First-principles data

Cu2La3 (I4/mmm) was studied in TASK, where its density of electronic states g(E) within roughly 0.2 eV on either side of the Fermi level equals 0.901 states/eV per atom. The (101) facet of Co2Sb2Sr (I4/mmm) (4.0 Å thick film) was studied in r2SCAN+rVV10, where its density of electronic states g(E) within roughly 0.2 eV on either side of the Fermi level equals 0.747 states/eV per atom, its spin polarisation of the electronic states near the Fermi level equals -62.36 % and its maximum spin magnetic moment on a single atom equals 1.833 μ_B. Within DFT-r2SCAN, a (111)-oriented film of GaMg3 (~12 Å thick, outermost Ga replaced by In) (remark: doubtful) is found to have a density of electronic states g(E) within roughly 0.2 eV on either side of the Fermi level of 0.332 states/eV per atom. YScCu2 (P4/mmm) was studied in DFT (LDA), where its density of electronic states g(E) within roughly 0.2 eV on either side of the Fermi level equals 0.655 states/eV per atom and its average band velocity magnitude at E_F equals 4.310 10⁵ m/s. Within DFT-PBEsol, the (100) surface of RbAgGaF6 (C2) (5.7 Å film) is found to have a density of electronic states g(E) within roughly 0.2 eV on either side of the Fermi level of 0.618 states/eV per atom. The (110) surface of ScBiSe (P4/nmm) (5.4 Å film) was studied in DFT-r2SCAN (remark: doubtful), where its density of electronic states g(E) within roughly 0.2 eV on either side of the Fermi level equals 0.599 states/eV per atom. A (0001)-oriented film of GeIrZn2 (thickness ≈ 8 Å, indices referred to the ordered cell, Hg substituted for the outermost Zn) was studied in DFT-HSE06, where its density of electronic states g(E) within roughly 0.2 eV on either side of the Fermi level equals 0.398 states/eV per atom. Within r2SCAN+SOC, the (110) facet of Hf4ScZn5 (P4/mmm) (9.2 Å thick film) is found to have a density of electronic states g(E) within roughly 0.2 eV on either side of the Fermi level of 0.801 states/eV per atom. The (10-10) facet of InPdSr (P-62m) (19.6 Å thick film) was studied in HISS (remark: doubtful), where its density of electronic states g(E) within roughly 0.2 eV on either side of the Fermi level equals 0.441 states/eV per atom. Within DFT-r2SCAN, the (010) facet of Nb2Ta (Cmmm) (20.8 Å thick film) is found to have a density of electronic states g(E) within roughly 0.2 eV on either side of the Fermi level of 1.367 states/eV per atom. Within DFT-HSE06, Rh4Pt5Zn (P4/mmm) is found to have a density of electronic states g(E) within roughly 0.2 eV on either side of the Fermi level of 0.900 states/eV per atom. Within DFT (LDA), AgCrTe2 (R-3m) is found to have a density of electronic states g(E) within roughly 0.2 eV on either side of the Fermi level of 0.170 states/eV per atom, an average band velocity magnitude at E_F of 3.238 10⁵ m/s, a spin polarisation of the electronic states near the Fermi level of 76.75 % and a maximum spin magnetic moment on a single atom of 3.471 μ_B.